Calculated properties

| Compound | Case | Functional | Remark | Smallest-magnitude principal value of the ⁶¹Ni hyperfine tensor [MHz] | ⁶¹Ni principal hyperfine coupling constant of intermediate magnitude [MHz] | Principal component of A(⁶¹Ni) with the largest absolute value [MHz] | ⁶¹Ni core-polarisation contact hyperfine term [MHz] |
|---|---|---|---|---|---|---|---|
| zinc-blende Si0.5Ge0.5 | nickel-on-silicon substitution, an ordered alloy, charge -2, spin 1, about C3v symmetry, nucleus: Ni with 4 Ge at 2.33 Å, part of the defect and with the most spin | HSE06 | transition-metal guests' couplings missed their lab check; much of the isotropic part may be the PAW potential's error; the orbital term is left out, and may be large | 9.85 | 9.85 | 48.7 | 53.2 |